Simulation summary

ZrSe2Br2 (P-1) was studied in LDA, where its hole mass (harmonic mean over directions) equals 1.543 m_e.
Within r²SCAN+D4, AlSiO3 (P-31m) is found to have a hole mass (harmonic mean over directions) of 0.856 m_e.
Within r²SCAN+rVV10, SnZrS4 (C2/m) (remark: doubtful: differences from other cells or methods may come from unequal k-meshes, smearings or other settings) is found to have a hole mass (harmonic mean over directions) of 0.764 m_e.
MgCaP2Se6 (R3) was studied in MGGAC, where its hole mass (harmonic mean over directions) equals 1.406 m_e.
AgCuB2Se4 (I-4) was studied in MS1 (remark: doubtful), where its hole mass (harmonic mean over directions) equals 0.618 m_e.
Within r²SCAN, In2TeS5 (P1) (remark: doubtful) is found to have a hole mass (harmonic mean over directions) of 2.902 m_e.
CdAg2SiS3Te (Cm) was studied in optB88-vdW (remark: doubtful), where its hole mass (harmonic mean over directions) equals 0.813 m_e.
β-RbSiH3 was studied in PBEsol, where its hole mass (harmonic mean over directions) equals 1.332 m_e, its shear modulus (Hill average) equals 7.47 GPa, its Young's modulus (Hill average) equals 18.66 GPa, its Poisson's ratio (Hill average) equals 0.249 and its longitudinal speed of sound in a polycrystal equals 3.149 km/s.